Simulation summary

r2SCAN+rVV10 predicts that ZnInGeAs3 [Cm] (at 300 K) has a lattice thermal conductivity along the a axis within a single 100 nm grain of 5.2 W m⁻¹ K⁻¹, a lattice thermal conductivity κL of an individual 100 nm crystallite along the b axis of 7.2 W m⁻¹ K⁻¹ and a c-axis κph within one 100 nm crystallite of 5.0 W m⁻¹ K⁻¹.
r²SCAN gives YBiO₃ [R-3] (T = 300 K) a lattice thermal conductivity along the a axis within a single 100 nm grain of 2.5 W m⁻¹ K⁻¹, a lattice thermal conductivity κL of an individual 100 nm crystallite along the b axis of 2.5 W m⁻¹ K⁻¹ and a c-axis κph within one 100 nm crystallite of 2.2 W m⁻¹ K⁻¹.
r²SCAN predicts that Tb₃NS₃ [Pnma] (T = 600 K) has a lattice thermal conductivity along the a axis within a single 100 nm grain of 0.82 W m⁻¹ K⁻¹, a lattice thermal conductivity κL of an individual 100 nm crystallite along the b axis of 2.0 W m⁻¹ K⁻¹ and a c-axis κph within one 100 nm crystallite of 0.66 W m⁻¹ K⁻¹.
r2SCAN+rVV10 predicts that BaTe₃ [P-42₁m] (T = 300 K) has a lattice thermal conductivity along the a axis within a single 100 nm grain of 0.62 W m⁻¹ K⁻¹, a lattice thermal conductivity κL of an individual 100 nm crystallite along the b axis of 0.62 W m⁻¹ K⁻¹ and a c-axis κph within one 100 nm crystallite of 0.83 W m⁻¹ K⁻¹.